Calculated properties

We ran DFT (r2SCAN) on the Σ5 (210)[001] symmetric tilt coincidence-site-lattice boundary in CsCl-type NiAl with Ni occupying the Al site (antisite coverage of 1 atom per 0.73 nm²) (remark: not checked against measurements) and found that its segregation energy from a substitutional site in bulk NiAl (negative if bound) (most stable site) is -0.33 eV.